First-principles data

When the reaction N-H* + BCl3 → N-BCl2* + HCl on a-Si3N4 slab terminated by NH2 (4.3 nm⁻²) and NH (4.3 nm⁻²) (slab cell with a surface area of 1.16 nm²) is calculated with rev-vdW-DF2//r2SCAN+rVV10 (remark: not checked against measurements; its edge-sharing tetrahedra may be unusually reactive; one patch of a glass that a learned potential made; the slab has a lower form), the reaction energy including product desorption, relative to the separated reactants is -0.52 eV. We ran ωB97M-V//ωB97X-D3(BJ) on the gas-phase dissociative electron attachment e⁻ + SiF3(Me-amd) → SiF2(Me-amd) + F⁻ (Me-amd: N,N'-dimethylacetamidinato) (remark: not checked against measurements) and found that its 0 K thermochemical threshold energy is 3.63 eV. When CpH on the Al/Sc-terminated Al3Sc(111) surface is calculated with rev-vdW-DF2, the ΔE_ZPE,ads is 0.03 eV, the Bader charge on the adsorbate (net) is -1.15 e, the Δφ on adsorption at 1.16 nm² per adsorbate is -0.43 eV and the harmonic ν_max of the adsorbate is 3126 1/cm. When the gas-phase reaction Nb(NtBu)(NMe2)3 → Nb(NtBu)H(NMe2)2 + MeN=CH2 is calculated with transition-state theory on CCSD(T)//PBE0-D3(BJ) (remark: not checked against measurements; the saddle lies below the separated products), the log10 of the high-pressure-limit rate constant in s⁻¹ at 200 °C is -6.1, the log10 of the high-pressure-limit rate constant in s⁻¹ at 300 °C is -2.7 and the log10 of the high-pressure-limit rate constant in s⁻¹ at 400 °C is -0.2. We ran HSE06 ΔSCF on r2SCAN+rVV10 geometries on a surface Ga atom (bonded to 3 As; 0.7 Å below the surface's top heavy atom; one of 6 alike) of clean (110) surface of GaAs (remark: its calibration, in a metal, may not carry over) and found that its Ga 2p3/2 ionization potential (IP, relative to vacuum, aligned to one experimental line) is 1122.17 eV. We ran scalar-relativistic r2SCAN on a pair of neutral Br and W atoms in vacuum (energy: CM frame, scattering: classical, potential: repulsive part, state: lowest found) (remark: not checked against measurements) and found that its transport cross-section σtr at E = 100 eV is 4.91 Å², its transport cross-section σtr at E = 300 eV is 3.14 Å², its transport cross-section σtr at E = 1000 eV is 1.76 Å² and its transport cross-section σtr at E = 3000 eV is 0.982 Å². When Pd at a substitutional site in hcp cobalt (P63/mmc) is calculated with RPBE, the on-site magnetic moment of the solute is 0.3 μ_B and the change in total magnetic moment due to the defect is -1.1 μ_B. We ran r2SCAN+rVV10 on the reaction O-H* + Hf(MeCp)2Me(OMe) → O-Hf(MeCp)2(OMe)* + CH4 (Hf(MeCp)2Me(OMe) = methoxo(methyl)bis(methylcyclopentadienyl)hafnium) on a-HfO2 slab with 6.7 surface OH per nm² (slab cell with a surface area of 1.19 nm²) (remark: one patch of a glass that a learned potential made) and found that its length of the Hf-O bond created by the reaction, measured in the product is 1.94 Å.